Q: What does r2SCAN ΔSCF on r2SCAN+rVV10 geometries give for a C atom (in a molecule with no bond to the surface; bonded to H, N and C; one of 2 alike) of intact adsorbed pyridine on α-cristobalite SiO2(101) with 4.9 single silanols per nm² (coverage 0.61 per nm²) (remark: not checked against measurements)?
A: The core-level C 1s binding-energy shift (relative to C bonded to H, N and C in gaseous pyridine) is 0.11 eV, the initial-state part of the C 1s shift (relative to C bonded to H, N and C in gaseous pyridine) is 0.85 eV and the final-state (screening) part of the C 1s shift (relative to C bonded to H, N and C in gaseous pyridine) is -0.74 eV.